L12 Pd3Sn (Pm-3m), (221) surface by r2SCAN+rVV10 → work function 4.60 eV